Computed values

Within HSE06, CaSiCl [R-3m, No. 166] is found to have a calculated E_g of 0.49 eV.
Within HSE06, LiPt₄CdP [P4/mmm, No. 123] is found to have a calculated E_g of 0.00 eV.
Within HSE06, CuRhGeS₄ [Imma, No. 74] is found to have a calculated E_g of 1.22 eV.
Within HSE06, InAlF₄ [C2/m, No. 12] is found to have a calculated E_g of 2.80 eV.
Within HSE06, Rh2O3(II)-type gallium sesquioxide is found to have a calculated E_g of 4.30 eV. In the lab, Ga2O3 (C2/m) shows a band gap of 4.9 eV (bulk).
Within r2SCAN+U+rVV10, NaMnBr₃ [Ama2, No. 40] is found to have a calculated E_g of 4.20 eV.
Within r2SCAN+rVV10, C₁₈H₁₂Cl₄ [P2₁/c, No. 14] is found to have a calculated E_g of 1.77 eV.
Within HSE06, NaSrRhH₆ [F-43m, No. 216] is found to have a calculated E_g of 4.36 eV.
Within r2SCAN+rVV10, C₂₂H₂₈N₂O₄ [P-1, No. 2] is found to have a calculated E_g of 2.71 eV.
Within r2SCAN, La8Co3Pt [P1] is found to have a calculated E_g of 0.00 eV.
Within HSE06, TlTaS₄ [C2/c, No. 15] is found to have a calculated E_g of 1.67 eV.
6R-TaSe2 [R3m] was studied in HSE06, where its calculated E_g equals 0.00 eV. Experiment gives TaSe2 (phase not stated) a band gap of 0 eV (a metal, no gap).
Within r2SCAN, Ca₂Au₈Sn [C2/m, No. 12] is found to have a calculated E_g of 0.00 eV.
SrAg₂AsS₄ [I222, No. 23] was studied in HSE06, where its calculated E_g equals 0.00 eV.
Sc3IrGa2 [P4/mmm] was studied in r2SCAN, where its calculated E_g equals 0.00 eV.
GdNHBr [P6₃mc, No. 186] was studied in HSE06, where its calculated E_g equals 5.18 eV.